- ordered Ga₀.₇₅Al₀.₂₅Se₀.₅S₀.₅ (space group P3m1, No. 156), under uniaxial strain of +2.4% in the [1-100] direction: mTASK theoretical minimum direct band gap 2.852 eV
- InAl₅P₅Sb (space group Cm, No. 8): AM05 theoretical minimum direct band gap 0.846 eV
- ordered GeS₀.₂₅Se₀.₅Te₀.₂₅ (space group Pm, No. 6), under +3% shear between [010] and [100]: HSE theoretical minimum direct band gap 1.165 eV
- Mg₂Hg₄SSe₅ (space group P3m1, No. 156): HSE theoretical minimum direct band gap 0.451 eV